1. Ta$_{3}$W (No. 65): r²SCAN volume-normalised absorption cross-section of a small spherical particle in water over 400–700 nm 14 μm²/μm³, volume-normalised absorption cross-section of a small spherical particle in water over 700–1350 nm 5.8 μm²/μm³
2. PbScO(AsO$_{4}$) (No. 15): r²SCAN electron DOS mass m$_{de}$ 3.8 m₀, effective density of states in the conduction band at 300 K 1.9e+20 cm^-3, CB1–CB2 separation 0.19 eV, hole effective mass m$_{p}$* 1.7 m₀, m*$_{DOS}$,h 1.9 m₀, valence band effective density of states N$_{v}$ at 300 K 6.6e+19 cm^-3
3. ZrPt$_{2}$Cu (No. 59): r²SCAN absolute value of the nuclear quadrupole coupling constant of copper 22.5 MHz, highest-frequency Cu NQR line 11.3 MHz
4. VCo$_{2}$Pt$_{6}$ (No. 69): r²SCAN average net Bader charge per V atom 1.42 e, average net Bader charge per Co atom 0.56 e, average net Bader charge per Pt atom -0.42 e
5. CrSiS3 (R-3): r²SCAN+rVV10 magnetic moment per atom 0.00 Bohr magnetons per atom
6. NaAuThTe$_{3}$ (No. 63): r²SCAN+rVV10 shifted to the HSE06 gap calculated onset energy in excess of the band gap E$_{g}$ 0.32 eV, direct absorption onset at α = 10 μm⁻¹ 2.33 eV, direct absorption coefficient at 589 nm 3.9 per μm, maximum theoretical PV efficiency for a 0.5-micrometer-thick absorber (direct absorption only) 25.5 %
7. elpasolite Cs2NaScF6 (Fm-3m): r²SCAN compression modulus 41 GPa
8. TlTaOBr$_{4}$ (No. 5): r²SCAN+rVV10 electron effective mass along the c axis 0.38 m₀, electron effective mass along the b axis 1.1 m₀